PBEsol+D3(BJ) gives Ga_Si in CsSiP₂O₇F (P2₁, #4) (1 in 4) a net spin moment of the cell of 0.994 μB and a largest spin moment on one atom of 0.098 μB.

DFT-LDA gives Te_Se (site 1 of 3) in Hg₂Cd₂SSe₃ (Pm, #6) (1 in 12) (remark: doubtful: it includes the strain energy of another functional's geometry) a substitution energy of 0.41 eV.

HISS predicts that In₂AuNiPd (P3m1, #156) has a density of states within about 0.4 eV of the Fermi level of 0.322 states/eV per atom.

r2SCAN+rVV10 gives Cu_Ag in AgPt₂Mg₄ (R3̄m, #166) (1 in 4) a substitution energy of 0.28 eV.

r2SCAN+SOC predicts that Bi₄Pt₃Te₂ (P31m, #157) has a density of states within about 0.4 eV of the Fermi level of 0.394 states/eV per atom.

DFT (PBEsol) gives MnFeAl2 (Cmcm) a volume of 12.0 Å³ per atom.

PET-OMat-S (machine-learned potential) gives Pd₁₂Mo (Im3̄, #204) a longitudinal speed of sound in a polycrystal of 4.414 km/s, a transverse speed of sound in a polycrystal of 2.041 km/s and an elastic Debye temperature of 272.6 K.

HSE06 hybrid DFT predicts that In_Zn (site 2 of 2) in Zn₂HgMgTe₄ (R3m, #160) (1 in 8) has a computed gap between filled and empty levels of 0.000 eV.

HSE06 hybrid DFT gives RbGeO₆I(112̄0) (P312, #149) (10.1 Å film) a surface energy of 0.81 J/m².

MACE-MPA-0 (machine-learned potential) gives Pt₃Pd₂Fe₄ (Fmm2, #42) a formation energy of -0.13 eV per atom.

r2SCAN-L gives Ti2Se3 (R-3) a density of states within about 0.4 eV of the Fermi level of 0.719 states/eV per atom.

PBEsol+SOC predicts that a film with its surfaces parallel to the (0001) planes of Y₂Mg₄Ca₃ (about 10 Å thick (on the ordered crystal's own axes), with Ba for the outermost Ca) has a work function of 1.93 eV.

DFT (PBEsol) predicts that F_C (next to 6 Zr) in Al₂Zr₃HfC₂ (P3m1, #156) (1 in 8) has a density of states within about 0.4 eV of the Fermi level of 0.414 states/eV per atom.

r2SCAN meta-GGA gives Ra₂GeO₄ (I4/mmm, #139) an electron effective mass of 0.34 electron masses.

DFT-LDA gives PdNbSi(101̄0) (P6̄2m, #189) (14.8 Å film) a density of states within about 0.2 eV of the Fermi level of 0.710 states/eV per atom.

rVV10 gives a two-dimensional crystal of TiZrHf₃Se₁₀ (Cm, #8) (2 layers) an electron affinity of 5.41 eV.